With r2SCAN shifted to the HSE06 gap, we obtain for AgAlSi3O8 (P-1) a n(589 nm) at 37° from c of 1.59, a n(589 nm) at 53° from c of 1.60 and a refractive index at 589 nm for light polarized at 30° to b of 1.60.
With r2SCAN shifted to the HSE06 gap, we obtain for hexagonal Ba₃MgH₈ (P6₃mc) a n(E ⊥ c) at 589 nm of 2.12 and a refractive index at 589 nm for light polarized along c of 2.15.
Calculations on monoclinic KZnGaCl₄ (P2₁/m) with r2SCAN+rVV10 shifted to the HSE06 gap yield a refractive index nb at 589 nm of 1.83, a refractive index at 589 nm in a direction 38° from the a axis of 1.86 and a n(589 nm) at 19° from c of 1.90.
Calculations on orthorhombic TlAg₂AsS₄ (I222) with r2SCAN shifted to the HSE06 gap yield a refractive index na at 589 nm of 2.84, a refractive index nb at 589 nm of 2.84 and a refractive index at 589 nm for light polarized along c of 2.69.
Calculations on monoclinic Sr₃La(CN₂)₂F₅ (Cm) with r2SCAN shifted to the HSE06 gap yield a refractive index at 589 nm in a direction 10° from the a axis of 1.65, a n(589 nm) at 40° from c of 1.75 and a refractive index nb at 589 nm of 1.91.
Calculations on triclinic C₈H₈BrNO (P-1) with r2SCAN+rVV10 shifted to the HSE06 gap yield a refractive index at 589 nm for light polarized at 35° to b of 1.59, a refractive index at 589 nm in a direction 55° from the a axis of 1.81 and a n(589 nm) at 34° from c of 2.17.
Calculations on Na2CO3·10H2O (Cc) with r2SCAN+rVV10 shifted to the HSE06 gap yield a refractive index nb at 589 nm of 1.43, a refractive index at 589 nm in a direction 41° from the a axis of 1.45 and a n(589 nm) at 16° from c of 1.46. Measurements on Na2CO3·10H2O (Cc) find a refractive index of 1.425 (natron, at 589 nm).
Calculations on monoclinic SiH₂Cl₆ (C2/c) with r2SCAN+rVV10 shifted to the HSE06 gap yield a refractive index at 589 nm normal to the bc plane of 1.62, a refractive index nb at 589 nm of 1.66 and a refractive index at 589 nm for light polarized along c of 1.67.
Calculations on triclinic C₂₆H₃₆MnN₂O₁₄ (P-1) with r2SCAN+rVV10 shifted to the HSE06 gap yield a refractive index at 589 nm in a direction 11° from the a axis of 1.48, a refractive index at 589 nm for light polarized at 43° to b of 1.75 and a n(589 nm) at 47° from c of 1.82.
With r2SCAN+rVV10 shifted to the HSE06 gap, we obtain for rhombohedral Tl₂TmInBr₆ (R3) a n(E ⊥ c) at 589 nm of 2.18 and a refractive index at 589 nm for light polarized along c of 2.12.
Calculations on rhombohedral CsLiTl₂Cl₈ (R32) with r2SCAN+rVV10 shifted to the HSE06 gap yield a n(E ⊥ c) at 589 nm of 1.93 and a refractive index at 589 nm for light polarized along c of 1.86.
Calculations on RaAl2Sb2O7 (R32) with r2SCAN shifted to the HSE06 gap yield a n(E ⊥ c) at 589 nm of 1.88 and a refractive index at 589 nm for light polarized along c of 1.79.
Calculations on orthorhombic AgInSnSe₃ (Cmcm) with r2SCAN+rVV10 shifted to the HSE06 gap yield a refractive index na at 589 nm of 4.68, a refractive index nb at 589 nm of 4.87 and a refractive index at 589 nm for light polarized along c of 4.82.
Calculations on rhombohedral LaRh(BO₃)₂ (R-3) with r2SCAN shifted to the HSE06 gap yield a n(E ⊥ c) at 589 nm of 2.06 and a refractive index at 589 nm for light polarized along c of 1.93.
With r2SCAN shifted to the HSE06 gap+SOC, we obtain for orthorhombic Ba₅GeBi₂ (Pnma) a refractive index na at 589 nm of 3.44, a refractive index nb at 589 nm of 2.93 and a refractive index at 589 nm for light polarized along c of 3.13.
With r2SCAN shifted to the HSE06 gap, we obtain for NaAcNbN3 (C2/c) a refractive index at 589 nm nearly parallel to a* of 2.71, a refractive index nb at 589 nm of 3.04 and a n(589 nm) at 7° from c of 3.19.